First-principles data

1. CH₂* → CH* + H* on the N-terminated ε-TaN(10-11) surface: RPBE//rev-vdW-DF2 transition-state energy relative to the adsorbed reactant 0.38 eV
2. second transition state in the aqueous cleavage of the Si-N bond of Si(NHSiH3)F2-NHSiH3 (a cluster model of silicon nitride) by HF with H3O⁺, 3 further explicit waters, etchant at 1 mol/L, its parts already together, associative path; at this point: H transfer: ωB97M-V/SMD//B3LYP-D4 Wiberg index of the scissile Si–N bond to the leaving group 0.63, IAO-derived charge of the silicon center 1.91 e, intrinsic atomic orbital (IAO) charge of the departing nitrogen -1.09 e
3. fluorinated m-ZrO₂(-111) with 18.0 F/nm², ligand transfer F* + SiCl4 → Cl* + SiFCl3, which hands Cl to a top Zr atom (originally bonded to 5 F and 3 O), 1.33 nm² surface cell: HSE06-D3(BJ)//r²SCAN+rVV10 (remark: not checked against measurements; the starting site has a lower form; the surface is metastable, as it has a lower form) reactant adsorption energy before reaction (negative means binding) -0.59 eV, ΔE (separated reactants → separated products) -0.16 eV, reaction energy to the adsorbed products, referenced to the separated reactants, excluding desorption -0.18 eV
4. initially bare wurtzite ZnO(10-10), after adsorbing 8.9 H per nm², 1.34 nm² cell: r²SCAN+rVV10 (remark: from a provisional projection) avg. ICOHP (Zn–O back bonds, intact), before modification, surface Zn binding 1 added H -2.41 eV, final-state average ICOHP of the unbroken back bonds to O of surface Zn atoms having 1 added H neighbors -1.51 eV
5. the gas-phase reaction MnCp(C2H4)(CO)2 → MnCp(CO)2 + C2H4: a collision-limit estimate on ωB97M-V//PBE0-D3(BJ) (remark: not checked against measurements; unsure, as CCSD(T) disagrees; a ground state's spin is unsure) upper-bound log10 k(p→∞) at 200 °C, with k in s⁻¹ 7.6, upper-bound log10 k(p→∞) at 300 °C, with k in s⁻¹ 9.8, upper-bound log10 k(p→∞) at 400 °C, with k in s⁻¹ 11.2
6. SiGe [F-43m], recoiling Ge atom, bonded to 4 Si, 144-atom cell at 0 K, kicked along [0.32 -0.48 1], 26° from pointing at a bonded neighbour, on a line that passes 1.1 Å from the Si atom 2.2 Å ahead: r²SCAN molecular dynamics max. PKA displacement (E_PKA = 6.91 eV) 1.34 angstrom, max. PKA displacement (E_PKA = 8.29 eV) 1.61 angstrom, max. PKA displacement (E_PKA = 9.95 eV) 2.02 angstrom, max. PKA displacement (E_PKA = 11.9 eV) 2.56 angstrom, max. PKA displacement (E_PKA = 14.3 eV) 3.13 angstrom, max. PKA displacement (E_PKA = 15.7 eV) 3.34 angstrom
7. amorphous InGaZnO4, In atom (neighbours O at 2.06, 2.09, 2.11 and 2.17 Å; nearest metal Zn at 2.98 Å; 2.07 Å from the defect) at an O vacancy (charge +1; the missing O was bonded to 3 In and 1 Ga; nearest metals In at 2.1 Å, In at 2.2 Å, In at 2.3 Å, Ga at 2.3 Å and Ga at 3.3 Å): LAK on r²SCAN geometries (remark: a learned potential made the glass; it may ionize in a larger cell; this form is never the stable one in HSE06) s-channel spin population in the atom's projector augmented-wave sphere 0.028 electrons, α minus β p-electron population in the atom's PAW sphere 0.026 electrons, atomic d spin population ρd within the PAW radius 0.009 electrons
8. gas-phase dissociative ionization e⁻ + Si(NH2)(NMe2) → Si(NH2)⁺ + NMe2 + 2 e⁻: B2GP-PLYP-D3(BJ)//ωB97X-D3(BJ) (remark: not checked against measurements) Eth (thermochemical, 0 K) 10.53 eV